* rhombohedral Sc<sub>7</sub>IrBr<sub>12</sub> (scandium iridium bromide) (R-3, rhombohedral): r2SCAN+rVV10 occupation n_3d per Sc atom 1.7, occupied Sc 3d band center relative to the valence band maximum -2.96 eV, occupation n_5d per Ir atom 7.8, occupied Ir 5d band center relative to the valence band maximum -3.14 eV, occupation n_4p per Br atom 5.4, occupied Br 4p band center relative to the valence band maximum -5.11 eV
* tetragonal Ba<sub>4</sub>Tc<sub>3</sub>O<sub>10</sub> (barium technetium oxide) (I4/mmm, tetragonal): r²SCAN conduction-band effective mass parallel to the ab plane 0.28 mₑ, electron mass parallel to the c-axis 23 mₑ
* orthorhombic Li<sub>2</sub>AgPtF<sub>8</sub> (lithium silver platinum fluoride) (Cmmm, orthorhombic): r2SCAN shifted to the HSE06 gap photon energy at which the direct absorption coefficient reaches 1 μm⁻¹ 2.87 eV, theoretical absorption onset relative to the band gap 0.02 eV, photon energy at which the direct absorption coefficient reaches 10 μm⁻¹ 2.87 eV, absorption coefficient at 589 nm from direct transitions 0.00 per μm, ideal solar cell efficiency η (thickness L = 0.5 μm, direct absorption) 4.5 %
* rhombohedral Zr<sub>3</sub>TaZn<sub>8</sub> intermetallic (R3m, rhombohedral): r²SCAN occupation n_4d per Zr atom 3.6, barycentre of the filled part of the Zr 4d band referenced to the Fermi energy -1.63 eV, occupation n_5d per Ta atom 4.5, barycentre of the filled part of the Ta 5d band referenced to the Fermi energy -1.43 eV, occupation n_3d per Zn atom 9.9, barycentre of the filled part of the Zn 3d band referenced to the Fermi energy -7.40 eV